First-principles data

Within r2SCAN+rVV10, a Ta adatom on Cu(110) is found to have a d_min(adatom–Cu) at the saddle point of the lowest-energy hopping path of 2.43 Å, an adatom height at the transition state of the easiest hop, relative to the clean surface's outermost atom of 1.01 Å, a Bader charge at the saddle point of the lowest-barrier hop of 0.80 e and a Hirshfeld spin moment (absolute value) of the diffusing adatom at the top of the lowest hopping barrier of 0.75 μ_B.